DFT (PBEsol) run on Cl6Mg2Zn, two-dimensional structure finished: electron affinity = 3.01 eV
DFT (r2SCAN) run on CdTe, (110) film, about 12 Å thick, with Se for the outermost Te finished: electron affinity = 4.31 eV
DFT (PBEsol) run on alpha-quartz silicon(IV) oxide (0001) surface [P3221, No. 154], 5.5 Å thick film finished: electron affinity = 4.86 eV; vs experiment: SiO2 (amorphous): electron affinity = 0.9 eV (300 K, approximate)
AM05 run on tetragonal BaP2Zn2 (100) surface [I4/mmm, No. 139], 7.9 Å thick film finished: electron affinity = 3.29 eV